According to LAK, trigonal Ir2In3 in #164 has a density of states within about 0.4 eV of the Fermi level of 0.501 states/eV per atom. At the r2SCAN level, D019 Ni3Sn shows an energy of formation of -0.14 eV per atom. Experiment gives it a formation enthalpy of -24.6 kcal/mol (MgCd3 type, 298 K). According to PBEsol, tetragonal In2SeS in #123 (superlattice with 1/1 periodicity) has a density of states within about 0.4 eV of the Fermi level of 0.429 states/eV per atom, a shear modulus (Hill average) of 20.71 GPa, a Young's modulus (Hill average) of 55.94 GPa, a Poisson's ratio (Hill average) of 0.350, a longitudinal speed of sound in a polycrystal of 3.839 km/s and a transverse speed of sound in a polycrystal of 1.843 km/s. According to r2SCAN, SrCaAu2Zn2 in Pmc21 (1 + 1 superlattice) has a density of 8.065 g/cm³, a mean distance to the nearest neighbour of 2.818 Å, a lattice constant a of 4.591 Å, a lattice constant b of 7.821 Å, a lattice constant c of 7.482 Å and a mean distance from Sr to its 16 nearest neighbours of 3.453 Å. According to PBEsol, tetragonal Ca2PtRhSi2 in #115 (superlattice with 1/1 periodicity) has a density of states within about 0.4 eV of the Fermi level of 0.532 states/eV per atom. At the LDA level, orthorhombic Pt4CuAl3 in #47 shows a calculated band gap of 0.00 eV. At the MS2 level, ScNi4Au in F-43m shows a density of states within about 0.4 eV of the Fermi level of 0.835 states/eV per atom. According to r2SCAN, tetragonal LiLa2AuO2Te2 in #115 has a hole mass (harmonic mean over directions) of 0.432 m_e. According to LMBJ, tetragonal CdSiAsP in #81 (superlattice with 2/2 periodicity) has a hole mass (harmonic mean over directions) of 0.336 m_e. At the PBEsol+SOC level, Co2Al2SiGe in P4mm (1 + 1 superlattice) (remark: doubtful) shows a density of states within about 0.4 eV of the Fermi level of 0.500 states/eV per atom and a largest spin moment on one atom of 0.271 μB. At the r2SCAN level, rhombohedral ScZrP2 in #166 shows a lattice constant a of 3.742 Å, a lattice constant c of 18.42 Å, a density of 4.420 g/cm³, a mean distance to the nearest neighbour of 2.649 Å and a mean distance from Sc to its 6 nearest neighbours of 2.647 Å. According to PBEsol, cubic dichromium phosphide in #225 has a density of states within about 0.4 eV of the Fermi level of 1.210 states/eV per atom, a spin polarisation near the Fermi level of 41.84 %, a largest spin moment on one atom of 1.621 μB, a magnetocrystalline anisotropy (positive for an easy axis) of 0.000 meV/atom, a magnetocrystalline anisotropy per volume (positive for an easy axis) of 0.000 MJ/m³ and an orbital moment of the most magnetic element of -0.008 μB.